Simulation summary

[r2SCAN] trigonal V6C5: energy of formation = -0.66 eV per atom
[r2SCAN] cubic intermetallic MnBe3 [Pm-3m]: shear modulus = 122 GPa, Young's modulus = 275 GPa
[r2SCAN] triclinic Ti2TaN2 (titanium tantalum nitride) [P-1]: net moment = 0.00 μB per atom
[r2SCAN+rVV10] monoclinic GeNb2O7 [C2]: energy of formation = -2.56 eV per atom
[r2SCAN] Ca2La3Ge5 [Cmcm]: volume = 26.1 Å³ per atom
[AMSET (on r2SCAN's bands)] tetragonal MgGaAlSnAs4 [I-4], light: sun, lifetime: 1, gap: G0W0, bands: semilocal: mobility of electrons in the cell = 2068.7 cm²/(V s), mobility of holes in the cell = 155.4 cm²/(V s)
[r2SCAN] monoclinic LaScHfO5 (lanthanum scandium hafnium oxide) [C2/m]: computed least direct gap = 3.14 eV
[r2SCAN+U] trigonal Co2As2O7 [P-31m]: shear modulus = 44 GPa, Young's modulus = 115 GPa
[r2SCAN+rVV10] rhombohedral Cu3AsP [R-3m]: net moment = 0.00 μB per atom
[diffusion Monte Carlo on cohesion (with LDA's fixed nodes, against r2SCAN+rVV10)] As2Te2Se [R-3m]: correction by diffusion Monte Carlo to the cohesive energy = -0.20 eV per atom
[r2SCAN] triclinic RbSc3In3(NO2)F20 [P-1]: energy of formation = -3.09 eV per atom
[r2SCAN] tetragonal Nb2B (niobium boride) [I4/mcm]: net moment = 0.00 μB per atom
[r2SCAN+rVV10] Al2MoSe4 [P1]: computed least direct gap = 1.12 eV
[r2SCANh] tetragonal KNaMo2O6 (potassium sodium molybdenum oxide) [P4/mmm]: net moment = 0.00 μB per atom
[r2SCAN] trigonal Sr5Ga3TiNb3O18 [P3]: energy of formation = -2.92 eV per atom
[HSE06] MgBe3O4 [Pna21]: Young's modulus in HSE06 = 296 GPa, shear modulus in HSE06 = 119 GPa, bulk modulus in HSE06 = 194 GPa, Young's modulus over density = 96.1 GPa cm³/g
[HSE06] orthorhombic Cs3LiGe4 (cesium lithium germanide) [Pnma]: energy of formation = -0.26 eV per atom
[r2SCAN] tetragonal MoNiIrSi2 (molybdenum nickel iridium silicide) [I4/mmm]: density = 10.14 g/cm³, energy above competing phases = 242 meV/atom, cohesive energy = 5.71 eV/atom, states at Fermi level = 0.67 per eV per atom
[r2SCAN] monoclinic intermetallic Na2CoSn5 [C2]: largest atomic moment = 1.62 μB, magnetisation = 0.00 T, size of the spin polarisation at Fermi level = 0.00 %, lead of parallel spins over the best other order = -4.9 meV per magnetic atom
[PBEsol] trigonal LiTi2Fe2Rh4Ga3 [P-3m1]: volume = 12.8 Å³ per atom
[the RPA on formation and cohesion (on r2SCAN's orbitals)] orthorhombic intermetallic YNiPt [Imma]: formation energy by the RPA = -0.86 eV per atom, cohesive energy by the RPA = 5.56 eV per atom
[r2SCAN] rhombohedral AlSi6 (aluminum silicide) [R-3m]: density = 2.16 g/cm³, energy above competing phases = 203 meV/atom, cohesive energy = 4.31 eV/atom, states at Fermi level = 0.20 per eV per atom
[HSE06] triclinic LaPtNbO6 (lanthanum platinum niobium oxide) [P-1]: net moment = 0.00 μB per atom
[r2SCAN] orthorhombic In3Mo4N8 (indium molybdenum nitride) [Pmma]: net moment = 0.00 μB per atom